Simulation summary

2H-ZnS, strained +2.4% in shear between [11-20] and [1-100] by DFT-r2SCAN -> calculated direct gap E_g,dir 2.579 eV [lab value: unstrained ZnS (2H, P63mc): band gap 3.91 eV (2 K, gap at Gamma)]
AuCu3-type ScIn3 in Pm-3m by WC -> average DOS within approximately ±0.2 eV of the Fermi level 0.514 states/eV per atom
MnFeSb2O6 in #8 by LAK -> net magnetization 0.86 μB per atom
AgCu2 in #164 by WC -> average DOS within approximately ±0.2 eV of the Fermi level 0.291 states/eV per atom, average Fermi velocity 11.22 10⁵ m/s